Simulation summary

With PBE0-D3(BJ)/SMD//B3LYP-D4, we obtain for the Si–C bond-breaking reaction in NH3-assisted aqueous hydrolysis of a low-k organosilicate, modeled by the SiF3-CH3 cluster (3 extra explicit H2O, [etchant] = 1 M, associative pathway) (remark: this method missed its lab check) a Gibbs energy of activation at 25 °C taken as the largest increase from the reactants or any preceding minimum of 140.3 kJ/mol and a log10 of the per-bond transition state theory rate in s⁻¹ at 25 °C in 1 M etchant of -11.8.

With ωB97M-V/SMD//B3LYP-D4, we obtain for Si-O hydrolysis aided by H2PO4⁻ (aqueous, SiO2 modeled as the cluster Si(OH)2F-OSiH3) (3 extra explicit H2O, [etchant] = 1 M, associative pathway) (remark: this method missed its lab check) a Gibbs energy of activation at 25 °C taken as the largest increase from the reactants or any preceding minimum of 49.1 kJ/mol, a log10 of the per-bond transition state theory rate in s⁻¹ at 25 °C in 1 M etchant of 4.2 and a log10 of the dilute-limit bimolecular TST rate constant per bond in M⁻¹ s⁻¹ at 25 °C of 4.6.

Calculations on the aqueous cleavage of the Si-N bond of Si(NH2)2-NH in the ring Si(NH2)2NH(SiH2NH)2 (a cluster model of silicon nitride) by HF with H3O⁺ (3 additional explicit water molecules, 1 M preassociated etchant, alternative associative pathway, not the lowest path found) with LC-ωPBE-D3(BJ)/SMD//B3LYP-D4 (remark: this method missed its lab check; ωB97M-V's Si-N barriers are far below those from measured etch rates) yield a Gibbs energy of activation at 25 °C taken as the largest increase from the reactants or any preceding minimum of 36.7 kJ/mol.

Calculations on the aqueous cleavage of the Si-O bond of Si(OH)3-OPO(OH)2 (a cluster model of phosphosilicate glass) by OH⁻ (3 further explicit waters, etchant at 1 mol/L, associative path) with r2SCAN-D4/SMD//B3LYP-D4 (remark: this method missed its lab check) yield a Gibbs energy of activation at 25 °C taken as the largest increase from the reactants or any preceding minimum of 46.5 kJ/mol and a log10 of the per-bond transition state theory rate in s⁻¹ at 25 °C in 1 M etchant of 4.6.

With r2SCAN-D4/SMD//B3LYP-D4, we obtain for the reaction of the HF2⁻ anion with Si(OH)3–OSi(OH)3 (model compound for SiO2) that cleaves the Si–O linkage in water (microsolvated by 4 extra waters, 1 mol/L etchant, associative route, not the most favorable path found) (remark: this method missed its lab check) a Gibbs energy of activation at 25 °C taken as the largest increase from the reactants or any preceding minimum of 43.9 kJ/mol.

Calculations on the cleavage of the Ge–Sn bond by HF in water for the GeH3-SnH3 cluster model of GeSn (3 additional explicit water molecules, 1 M etchant, direct pathway without adduct formation) with LC-ωPBE-D3(BJ)/SMD//B3LYP-D4 (remark: this method missed its lab check) yield a Gibbs energy of activation at 25 °C taken as the largest increase from the reactants or any preceding minimum of 154.4 kJ/mol and a log10 of the per-bond transition state theory rate in s⁻¹ at 25 °C in 1 M etchant of -14.3.

With ωB97M-V/SMD//B3LYP-D4, we obtain for the breaking of the Si-Ge bond in a cluster model of SiGe, SiH(GeH3)2-GeH3, on reaction with F⁻ in the aqueous phase (3 extra explicit H2O, [etchant] = 1 M, associative pathway) (remark: this method missed its lab check; ωB97M-V's barriers for Ge and SiGe are far above those from measured etch rates) a Gibbs energy of activation at 25 °C taken as the largest increase from the reactants or any preceding minimum of 93.3 kJ/mol, a log10 of the per-bond transition state theory rate in s⁻¹ at 25 °C in 1 M etchant of -3.5 and a log10 of the dilute-limit bimolecular TST rate constant per bond in M⁻¹ s⁻¹ at 25 °C of -3.5.

Calculations on the aqueous cleavage of the Si-F bond of Si(OH)3-F by HO2⁻ (keeping its O-O bond) (3 extra explicit H2O, [etchant] = 1 M, associative pathway) with DLPNO-CCSD(T)/CBS//B3LYP-D4 plus ωB97M-V/SMD solvation (remark: this method missed its lab check) yield a Gibbs energy of activation at 25 °C taken as the largest increase from the reactants or any preceding minimum of 33.0 kJ/mol and a log10 of the per-bond transition state theory rate in s⁻¹ at 25 °C in 1 M etchant of 7.0.

Calculations on the aqueous cleavage of the Si-Si bond of SiH(SiH3)2-SiH3 (a cluster model of silicon) by HF (3 further explicit waters, etchant at 1 mol/L, direct path with no adduct) with r2SCAN-D4/SMD//B3LYP-D4 (remark: this method missed its lab check) yield a Gibbs energy of activation at 25 °C taken as the largest increase from the reactants or any preceding minimum of 120.8 kJ/mol and a log10 of the per-bond transition state theory rate in s⁻¹ at 25 °C in 1 M etchant of -8.4.

With LC-ωPBE-D3(BJ)/SMD//B3LYP-D4, we obtain for the aqueous cleavage of the Ge-Cl bond of Ge(OH)3-Cl by H2O2 (keeping its O-O bond) (3 extra explicit H2O, [etchant] = 1 M, associative pathway) (remark: this method missed its lab check) a Gibbs energy of activation at 25 °C taken as the largest increase from the reactants or any preceding minimum of 56.4 kJ/mol and a log10 of the per-bond transition state theory rate in s⁻¹ at 25 °C in 1 M etchant of 2.9.

Calculations on the reaction of the OH⁻ anion with WO2(OH)–OWO2OH (model compound for WO3) that cleaves the W–O linkage in water (extra explicit H2O: 4, etchant: 1 mol/L, reaction type: hydrolysis) with LC-ωPBE-D3(BJ)/SMD//B3LYP-D4 (remark: this method missed its lab check; the metal has fewer neighbors than in many solids, so may react far more easily than its film; the metal may hold too few waters; ωB97M-V's barriers on metals are below measured ones; forms with a further bridge, which can be much lower, were left out) yield a Gibbs energy of activation at 25 °C taken as the largest increase from the reactants or any preceding minimum of 51.8 kJ/mol and a log10 of the per-bond transition state theory rate in s⁻¹ at 25 °C in 1 M etchant of 3.7.

Calculations on the Si–O bond-breaking reaction in the etching of SiO2 by aqueous OH⁻ with N(CH3)4⁺, modeled by the Si(OSiH3)F2-OSiH3 cluster (3 additional explicit water molecules, 1 M preassociated etchant, associative pathway) with ωB97M-V/C-PCM//B3LYP-D4 (remark: this method missed its lab check) yield a Gibbs energy of activation at 25 °C taken as the largest increase from the reactants or any preceding minimum of 62.2 kJ/mol and a lg(k/s⁻¹) per bond from Eyring theory at 25 °C and c(preassociated etchant) = 1 mol/L of 1.9.

Calculations on aqueous-phase Si–C scission by HF2⁻ in the Si(OH)3-CH2CH2SiH3 cluster model of SiC or SiCO (3 additional explicit water molecules, 1 M etchant, direct pathway without adduct formation) with ωB97M-V/C-PCM//B3LYP-D4 (remark: this method missed its lab check) yield a Gibbs energy of activation at 25 °C taken as the largest increase from the reactants or any preceding minimum of 165.2 kJ/mol and a log10 of the per-bond transition state theory rate in s⁻¹ at 25 °C in 1 M etchant of -16.1.

With ωB97M-V/C-PCM//B3LYP-D4, we obtain for the reaction of the OH⁻ anion with Y(OH)2(H2O)–OY(OH)2(H2O) (model compound for Y2O3) that cleaves the Y–O linkage in water (extra explicit H2O: 3, etchant: 1 mol/L, reaction type: hydrolysis) (remark: this method missed its lab check; the metal has fewer neighbors than in many solids, so may react far more easily than its film; the metal may hold too few waters; ωB97M-V's barriers on metals are below measured ones; forms with a further bridge, which can be much lower, were left out) a Gibbs energy of activation at 25 °C taken as the largest increase from the reactants or any preceding minimum of 49.9 kJ/mol and a log10 of the per-bond transition state theory rate in s⁻¹ at 25 °C in 1 M etchant of 4.0.

Calculations on hydrolysis of the Si–O bond in Si(OH)3-OGa(OH)2(H2O) (gallium silicate cluster model) by water in aqueous solution (associative route in pure H₂O, 3 explicit waters in addition to the reactants) with ωB97M-V/SMD//B3LYP-D4 (remark: this method missed its lab check; the metal has fewer neighbors than in many solids, so may react far more easily than its film; the metal may hold too few waters; forms with a further bridge, which can be much lower, were left out) yield a Gibbs energy of activation at 25 °C taken as the largest increase from the reactants or any preceding minimum of 77.5 kJ/mol and a log10(k_Eyring/s⁻¹) per bond at 25 °C in pure water of -0.8.

Calculations on the reaction of the HF2⁻ anion with Sc(OH)2(H2O)–OSc(OH)2(H2O) (model compound for Sc2O3) that cleaves the Sc–O linkage in water (explicit solvation by 3 extra H2O, etchant conc. 1 M, alternate mechanism to the lowest found, via initial addition of the new ligand to the metal) with r2SCAN-D4/SMD//B3LYP-D4 (remark: this method missed its lab check; the metal has fewer neighbors than in many solids, so may react far more easily than its film; the metal may hold too few waters; ωB97M-V's barriers on metals are below measured ones; forms with a further bridge, which can be much lower, were left out) yield a Gibbs energy of activation at 25 °C taken as the largest increase from the reactants or any preceding minimum of 48.0 kJ/mol.